Simulation summary

1. amorphous Si3N4 surface with 4.3 NH2 nm⁻² and 4.3 NH nm⁻², reaction [C2H3O2]* + MoF6 → F* + [C2H3O2]MoF5 at a full inhibitor layer of acetic acid (bound by AcOH + NH2* → C2H3O2* + NH3; 4.3 per nm²), less one molecule per cell,, cell footprint 1.16 nm², gas pressure set to 10 Pa: transition-state theory on HSE06-D3(BJ)//r2SCAN+rVV10 (remark: not checked against measurements; a higher saddle may lie on the way; an unconfirmed saddle; its edge-sharing tetrahedra may be unusually reactive; its electronic state is in doubt; one patch of a glass that a learned potential made; the slab has a lower form; with estimated vibrations) log10[k(400 °C)/s⁻¹] for the adsorbed precursor state reacting 1.3
2. the gas-phase dissociative electron attachment e⁻ + SiCl3(NiPr2) → SiCl3 + NiPr2⁻: ωB97M-V//ωB97X-D3(BJ) (remark: not checked against measurements) thermochemical threshold Eth(0 K) 3.45 eV
3. amorphous SiO2 with 4.1 OH per nm², reacted SiH2 (inserted into a surface Si-O bond), coverage 0.69 per nm²: r2SCAN on r2SCAN+rVV10 geometries (remark: one small patch, and a learned potential made the glass; the surface is metastable, as it has a lower form; other products may be lower) adsorbate-induced vacuum level shift relative to the adsorbate-free surface -0.24 eV
4. the gas-phase dissociative ionization e⁻ + Se(NH2)(OiPr) → Se(OiPr) + NH2⁺ + 2 e⁻: B2GP-PLYP-D3(BJ)//ωB97X-D3(BJ) (remark: not checked against measurements) thermochemical threshold Eth(0 K) 13.56 eV
5. hydroxylated (-111) face of monoclinic-phase HfO2 bearing 2.3 terminal and 2.3 bridging OH groups per square nanometer, Hf atom (in HfI3; bonded to 3 I, and to 3 O of the surface) of reacted HfI4 (split into HfI3 (on Hf and O) and I (on Hf)), coverage 0.76 × 10¹⁴ cm⁻²: r2SCAN on r2SCAN+rVV10 geometries (remark: other products may be lower) Bader effective charge of hafnium in the ground state 2.33 e, Bader charge of Hf with the core hole (hole charge included) 2.23 e, Bader electrons gained by the adsorbate upon core-hole creation (overestimates the charge transfer) 0.39
6. Si(100)-(2×1), with one H on each dimer atom, reaction hexyne → C6H10* (in which the surface's Si-Si bond parts; hexyne = 3-hexyne), 1.18 nm² cell, gas at 10 Pa: transition-state theory on r2SCAN+rVV10 (remark: this method missed its lab check on sticking probabilities; with estimated vibrations) log10 of the net rate per site in s⁻¹ at 150 °C, ignoring competing reactions -18.5, log10 of the net rate per site in s⁻¹ at 250 °C, ignoring competing reactions -15.2, log10 of the net rate per site in s⁻¹ at 350 °C, ignoring competing reactions -12.8, log10 of the net rate per site in s⁻¹ at 450 °C, ignoring competing reactions -11.1
7. the gas-phase reaction Os(CO)3 → Os(CO)2 + CO: PBE0-D3(BJ) (remark: this method missed its lab check; spin-orbit coupling is treated only roughly; a ground state's spin is unsure) bond dissociation energy at 298 K (as an enthalpy) 228.2 kJ/mol, molar reaction entropy Δ_rS_m at 298 K and 1 bar 130 J/(mol K)
8. gaseous Te(CF3), name: (trifluoromethyl)tellurium: CCSD(T)//ωB97X-D3(BJ) (remark: not checked against measurements) ionization energy without geometry relaxation 9.39 eV, AIE 9.22 eV, vertical electron affinity 2.53 eV, adiabatic electron affinity Eea 2.64 eV, anion vertical detachment energy 2.74 eV